First-principles data

| compound | system | method | remark | interatomic distance between Y and the closest of the silicon atoms neighboring it or its unrelaxed position [angstrom] | Y–Si bond-stretching force constant (closest Si atom among the neighbours of Y and of its original site) [eV/Å²] | yttrium–silicon separation (2nd closest Si atom neighbouring Y or its initial position) [angstrom] | Y–Si stretching force constant for the 2nd nearest Si atom among the neighbors of Y and of its initial site [eV/Å²] | d(Y–C) for the 2 closest C neighboring Y or its starting site [angstrom] | longitudinal force constant between Y and each of the 2 nearest C atoms neighboring it or its starting site [eV/Å²] |
|---|---|---|---|---|---|---|---|---|---|
| 4H-SiC | Y_C, 4H polytype, quasi-cubic (k) C site, charge +3, Y relaxed off the site, like an interstitial beside a vacancy | HSE06 | from a small supercell, whose images affect the defect strongly | 2.34 | 15.3 | 2.37 | 17.9 | 2.41 | 6.1 |